Computed values

According to r²SCAN, tetragonal Co₃ZnAl₄ (P4/mmm) has an imaginary dielectric function ε2 (interband only) at 3 eV of 13 and an imaginary dielectric function ε2 (interband only) at 5 eV of 12. According to r²SCAN+rVV10, C12H8CoN4 (C2/c) has a Co-site Vzz of 3.92 ×10²¹ V/m², a Co quadrupolar asymmetry parameter ηQ of 0.17, a magnitude of e²qQ/h at the Co site of 39.8 MHz and a position of the highest-frequency peak in the cobalt NQR spectrum of 8.51 MHz. According to r²SCAN+U, monoclinic V₂P₃O₁₀ (P2₁/m) has an energy above hull (E_hull) of 17 meV/atom and a density ρ of 3.37 g/cc. According to r²SCAN, tetragonal Y₂Pd₂O₅ (P4₂/m) has a rigidity modulus of 49.9 GPa, a Young's modulus E of 136 GPa, a ν of 0.36, a density ρ of 6.97 g/cc, a hydrostatic bulk modulus of 156 GPa and an elastic anisotropy (universal index) of 2.5. According to r²SCAN, LaPtGe (P-6m2) has a La 5d PDOS per atom integrated over occupied states of 2.0, a lanthanum 5d band centre (filled states only, Fermi level at zero) of -2.63 eV, a La 4f PDOS per atom integrated over occupied states of 0.2, a lanthanum 4f band centre (filled states only, Fermi level at zero) of -1.72 eV, a Pt 5d PDOS per atom integrated over occupied states of 9.0 and a platinum 5d band centre (filled states only, Fermi level at zero) of -3.43 eV. At the r²SCAN+rVV10 level, triclinic C₁₈H₁₆O₄ (P1̄) shows an average volume per atom of 9.2 Å³/atom. At the r²SCAN+rVV10 level, triclinic C₃₂H₃₀Cl₄N₄O₄ (P1̄) shows a N 2p PDOS per atom integrated over occupied states of 3.2, a nitrogen 2p band centre (filled states only, valence band top at zero) of -4.57 eV, a Cl 3p PDOS per atom integrated over occupied states of 5.1 and a chlorine 3p band centre (filled states only, valence band top at zero) of -3.21 eV. At the r²SCAN level, Zn2Ti3O8 (P63mc) shows a slope of Eg versus pressure of 0.7 meV/GPa, a computed volume deformation potential of the band gap aV of -0.12 eV, a computed rate of change of the minimum vertical gap with the natural logarithm of volume of -0.38 eV and a hydrostatic bulk modulus of 156 GPa. According to r²SCAN, monoclinic K₂Ni₂NpS₄ (C2/m) has an electron band mass of 3.30 m₀. According to r²SCAN+U, ScCrTaO6 (P42nm) has a magnitude of the spin contribution to the chromium magnetic moment in the presence of SOC of 1.78 μB and a total spin magnetization with SOC of 2.00 μB per formula unit. According to r²SCAN+rVV10, monoclinic C₆H₄N₈O₃ (C2/c) has an energy above hull (E_hull) of 548 meV/atom, an atomization energy per atom of 4.78 eV atom⁻¹ and a density ρ of 1.82 g/cc. According to HSE06, triclinic TlMoH₂Br₈ (P1̄) has a computed bandgap of 0.57 eV. At the HSE06 level, monoclinic Tl₂(OH)Br (P2₁/m) shows a computed bandgap of 2.38 eV. At the r²SCAN+rVV10 level, monoclinic EuSnI₄ (C2/m) shows an electron effective mass parallel to the layers of 0.37 m₀, an electron density-of-states effective mass of 0.46 m₀, an effective density of states for electrons at room temperature of 7.9e+18 per cm³, a spacing of the two lowest conduction bands in the spin channel of the CBM of 0.59 eV, a spin splitting between the conduction band edges of 0.03 eV and a hole eff. mass of 25 m₀. At the r²SCAN level, monoclinic Pd₆Au₂Sb (C2/m) shows a perceptual lightness L* of 84, a CIELAB a* of 0.00, a b* coordinate in CIELAB colour space of 7 and a CIELAB chroma C* of 7. At the r²SCAN level, orthorhombic Cr₂FeRhN (Pmm2) shows a magnitude of e²qQ/h at the N site of 1.44 MHz and a position of the highest-frequency peak in the nitrogen NQR spectrum of 1.15 MHz. According to r²SCAN, cubic YRhPdSn (F4̄3m) has an incompressibility of 132 GPa. At the r²SCAN+rVV10 level, monoclinic Ba₂Sr₂Pt (C2/m) shows a Ba 5p PDOS per atom integrated over occupied states of 6.0, a barium 5p band centre (filled states only, Fermi level at zero) of -14.43 eV, a Pt 5d PDOS per atom integrated over occupied states of 9.5 and a platinum 5d band centre (filled states only, Fermi level at zero) of -3.18 eV. At the r²SCAN level, orthorhombic La₂NiPd (Amm2) shows a hyperbolic window width of 0.00 eV and a mean ε2 over 800–2500 nm (interband only, no Drude term) of 23. At the r²SCAN level, Sr3(PO4)2 (Cmce) shows a formation energy of -3.11 eV atom⁻¹. As measured, Sr3(PO4)2 (R-3m) has a formation enthalpy of -985.4 kcal/mol (298 K). According to r²SCAN, monoclinic Ba₆PdAg₃ (P2₁/c) has an average volume per atom of 43.0 Å³/atom. At the HSE06 level, CsMg4Sb2As (P4/mmm) shows a computed minimum vertical gap between the valence and conduction bands of 1.42 eV, a bandgap calculated with spin–orbit coupling (SOC) of 1.23 eV and a computed Eg^dir (with SOC) of 1.23 eV. At the r²SCAN level, Sr2Ni4ZnGe3 (P-4m2) shows a magnitude of e²qQ/h at the Zn site of 9.63 MHz and a position of the highest-frequency peak in the zinc NQR spectrum of 2.89 MHz. According to HSE06, tetragonal YAm₄N₅ (I4/m) has a computed bandgap of 0.00 eV. According to r²SCAN, monoclinic RbGdP₄O₁₂ (P2₁/c) has an onset of opposite-spin states below the top of the valence band of 0.03 eV and a spin splitting between the conduction band edges of 0.97 eV. At the r²SCAN level, tetragonal Ca₂RhPt₃Sb₄ (P4̄m2) shows a real part of the dielectric function at 633 nm of -3.8 and an ε″(633 nm) of 10. At the r²SCAN level, Ba8IrPdPt2 (Cmmm) shows a plasma energy of 1.91 eV, a root-mean-square Fermi velocity of 3.86 ×10⁵ m/s, a ρ·λ of 54.5 ×10⁻¹⁶ Ω m², a min. plasma freq. of 1.90 eV, a ħω_p (max) of 1.92 eV and a figure of merit ρλ along the optimal transport axis of 50.6 ×10⁻¹⁶ Ω m². According to r²SCAN, the 99Ru Mössbauer effect in tetragonal LaCoRuGe₂ (I4̄m2) has an isomer shift at Ru nuclei with respect to a metallic Ru absorber of -0.36 mm/s, a quadrupole coupling eQV_zz at the Ru site of -0.07 mm/s, a Ru-site Vzz of -0.89 ×10²¹ V/m² and a Ru quadrupolar asymmetry parameter ηQ of 0.00. At the r²SCAN+rVV10 shifted to the HSE06 gap level, monoclinic C₄H₈AgNO₄S₂ (P2₁/c) shows an energy at which direct absorption first reaches 1 per micrometre of 4.04 eV, a computed absorption edge offset above Eg of 0.22 eV, an energy at which direct absorption first reaches 10 per micrometre of 5.84 eV, an α at 589 nm (direct transitions only) of 0.00 per μm and an ideal PCE at 0.5 μm absorber thickness (direct transitions only) of 0.1 %. At the r²SCAN level, monoclinic ErP₃O₉ (Cc) shows an electron band mass of 0.55 m₀. According to r²SCAN, tetragonal MgAg₄Au₄ (I4/mmm) has an Ag 4d PDOS per atom integrated over occupied states of 9.9, a silver 4d band centre (filled states only, Fermi level at zero) of -4.88 eV, an Au 5d PDOS per atom integrated over occupied states of 9.8 and a gold 5d band centre (filled states only, Fermi level at zero) of -4.40 eV. According to r²SCAN+rVV10, monoclinic Cs₃Na₂NpS₆ (C2/m) has a closest Np–S contact distance of 2.50 Å, a closest Na–S contact distance of 2.89 Å and a closest Cs–S contact distance of 3.37 Å.